DFT results

## Pb2Ge2Se2STe3 (No. 8)
optB88-vdW results
remark: doubtful: it includes the strain energy of another functional's geometry
ΔEf: -0.14 eV/atom

## W2MoN3 (No. 156)
r2SCAN results
near-Fermi-level density of states (DOS, window half-width ≈ 0.4 eV): 0.645 states/eV per atom